Simulation summary

NiTbMg (Cmcm, #63) by GGA-PBEsol → lattice constant a 3.549 Å, lattice constant b 17.43 Å, lattice constant c 3.945 Å, density 6.585 g/cm³, mean distance to the nearest neighbour 2.670 Å, shortest distance between two atoms 2.519 Å
6H-SiC (P63mc), Li substituting for Si (site 1 of 3), 1 in 24 by r²SCAN → lattice constant a 3.085 Å, lattice constant c 15.18 Å, mean distance from the doped site to its 4 nearest neighbours 2.091 Å, change in volume per atom 0.915 %